DFT results

Ca2CrTaO6 (P21/c), (112) surface; r2SCAN meta-GGA; surface formation energy 1.6 J/m^2
barium yttrium oxide (BaY2O4) (Pnma), (001) face; r2SCAN meta-GGA; surface formation energy 0.9 J/m^2
LiAg23S8F8 (P1); evGW0; calculated energy gap 1.8 eV
La3Pt4In7 (C2/m), (112) face; r2SCAN meta-GGA (remark: on (112), with the saddle 0.42 eV below the gas); r²SCAN barrier height Eb for dissociative chemisorption of gaseous H2O 0.00 eV
Ag2HgGeSe4 (I-42m); the study of doping limits (r2SCAN+rVV10, against HSE06's band edges); n-type Fermi-level limit below EC -0.139 eV; E_pin(p-type) − E_VBM 0.19 eV
ScTi3N4 (Cmmm); r2SCAN, quasi-harmonic to first order; r2SCAN-calculated average linear thermal expansivity at T = 300 K 7.3 10⁻⁶/K; mean linear CTE (300–1000 K, r2SCAN) 8.9 10⁻⁶/K; average Grüneisen parameter at 300 K (r2SCAN) 1.86; thermal pressure coefficient αK_T at 300 K calculated with r²SCAN 5.82 MPa/K
Gd3Co2Ge7 (Cmmm); r2SCAN meta-GGA; rigidity modulus 53 GPa; modulus of elasticity 136 GPa
Sc4Bi3Te (Cmmm), S interstitial (S_i); r2SCAN+rVV10 (remark: sensitive to the k-mesh); binding energy of an extra sulfur atom to the host lattice 0.07 eV
ScTa2C3 (Immm), (103) surface; r2SCAN meta-GGA; surface formation energy 1.6 J/m^2
LuOs3B2 (P6/mmm); DFT (PBEsol); magnetic moment per atom 0.0 μB per atom
Tl4AgBr4F (Immm); HSE06+D3; magnetic moment per atom 0.0 μB per atom
KTiIO6 (P312); r2SCAN meta-GGA; calculated energy gap 2.6 eV